Calculated properties

F6 Hf1 Rb2 (#164) by HSE06 hybrid DFT → calculated E_g^dir 9.55 eV, calculated band gap in the presence of spin-orbit coupling 9.53 eV
Cu2InAlS4 (I-4) by the study of doping limits (r2SCAN, against HSE06's band edges) → upper limit of the Fermi level under n-type doping, measured down from the CBM 0.477 eV, VBM-referenced Fermi energy at the hole-doping limit -0.09 eV
Zr2GaC (P63/mmc), dilute Lu solute by r2SCAN meta-GGA → Zr-site substitutional solution enthalpy of Lu -0.36 eV, enthalpy of solution of Lu substituting for Zr at the solubility limit 0.48 eV, misfit volume of substitutional lutetium on the zirconium sublattice 3.4 Å3
Ba2 F2 O2 (#12) by r2SCAN+rVV10 → average electron effective mass 0.92 mₑ
Bi1 Ti3 (#63), spin-unpolarized by r2SCAN meta-GGA → volume per atom 18.5 Å³ per atom
Ag4Cu8Sb4SiTe16 (P1), no spin by r2SCAN+rVV10 → ΔH_f -0.01 eV/atom
Be2 Cu1 In1 S4 (#121) by r2SCAN meta-GGA → volume per atom 17.6 Å³ per atom
Nb2Ni5Te6 (P-1), (010) surface, no spin by r2SCAN+rVV10 → E_vac − E_F 4.58 eV
alacranite (As8S9), Na in an interstitial position by the study of a defect (r2SCAN+rVV10, against HSE06's band edges) → defect formation energy E_f (E_F at midgap, most favorable chemical potentials) 0.75 eV, energy to form the interstitial from its elemental reservoir at a mid-gap Fermi level -1.59 eV
(201)-oriented Hf1 Sc2 Se4 surface (#65) by r2SCAN meta-GGA → E_vac − E_F 3.65 eV
(110)-oriented bcc W surface by r2SCAN meta-GGA → r2SCAN molecular adsorption energy of H2O -0.63 eV
In12 O28 Pd1 V3 (#1) by r2SCAN meta-GGA → net spin moment 0.00 Bohr magnetons per atom
In31 O48 Sb1 (#146), spin-unpolarized by r2SCANh → volume per atom 12.7 Å³ per atom
KDyS2 (P63/mmc) by r2SCAN meta-GGA → shear modulus 30 GPa, Young's modulus 75 GPa
SrCa5O6 (C2/m) by G₀W₀@r2SCAN (with r2SCAN's spin-orbit coupling added) → smallest direct bandgap in single-shot GW (G₀W₀) with spin–orbit effects 6.60 eV, calculated difference between the direct and fundamental band gaps (G0W0+SOC) 0.32 eV
Bi1 Mg1 Pt1 (#216) by r2SCAN meta-GGA (remark: with spin-orbit coupling) → decomposition energy (negative if stable) 53 meV atom⁻¹